Calculated properties

- polar orthorhombic Hf0.5Zr0.5O2 (space group Pca2_1) with 6.25% of the cations replaced by Y and 3.12% of the anions replaced by Cl, zero stress, single Hf15Zr15Y2O62Cl2 SQS, single domain, axis 1 ∥ long axis, axis 3 ∥ P (fluorite reference): HSE06 (remark: not checked against measurements) stiffness matrix element C44 87 GPa, stiffness matrix element C55 78 GPa, stiffness matrix element C66 115 GPa